Computed values

GGA-PBEsol run on Ca2MgMoO6 [Fm-3m] finished: average high-frequency dielectric constant = 5.093, zero-frequency electronic refractive index (directional average) = 2.257, birefringence (n_e − n_o) = 0.000
r²SCAN run on TaW2MoP4 [P3m1], Bi at the W position (Bi(W)) (site 1 of 2), 1 in 8 finished: a-axis lattice constant = 3.301 Å, lattice parameter c = 12.98 Å, mean dopant–neighbour distance over the 6 closest atoms = 2.664 Å, ΔV_atom/V_atom = 3.708 %
r²SCAN run on Cs2Pd2CoS4 [Fmmm] finished: highest spin magnetic moment among all atomic sites = 1.093 μ_B
DFT-LDA run on BaSrTa2N2O4 [Cm] (remark: doubtful: it includes the strain energy of another functional's geometry) finished: mixing energy relative to SrTaNO2 and BaTaNO2 in the Ima2 structure = 11.02 meV per atom
PBEsol+DMFT run on SrCaMnSe3 [Cmcm], neutral Se vacancy (V(Se)) (6-fold site), 36-atom cell (remark: not the ground state) finished: largest screened d-shell local moment in the paramagnetic phase = 4.804 μ_B, largest instantaneous d-shell magnetic moment = 4.825 μ_B
PET-OMat-S (machine-learned potential) run on Co2ZnAl3 [P4/mmm], (101) facet, 10.9 Å film finished: γ_surf = 1.74 J m⁻²
GGA-PBEsol run on Ti2PdSi2 [P4/mbm], neutral Si on the Ti site (Si(Ti)), 30-atom cell finished: DOS near E_F (about ±0.4 eV) = 0.605 states/eV per atom
GGA-PBEsol run on Rb3MgH5 [I4/mcm], Au at the Mg position (Au(Mg)), 1 in 4 finished: energy of substitution = 0.79 eV
optPBE-vdW run on Fe7Ni [R-3m] finished: DOS near E_F (about ±0.4 eV) = 1.018 states/eV per atom, spin polarization P close to the Fermi level = -22.18 %, highest spin magnetic moment among all atomic sites = 2.601 μ_B
r2SCAN+D3(BJ) run on ZrVTe4 [P2/m] finished: mean atomic volume = 28.0 Å^3/atom
r²SCAN run on UBi2O6 [P-3m1], (10-11) surface, 9.5 Å film finished: γ_surf = 0.36 J m⁻²
GGA-PBEsol run on CaAl2Si2-type BaMg2As2, (11-20) facet, 6.7 Å film finished: electron affinity = 3.24 eV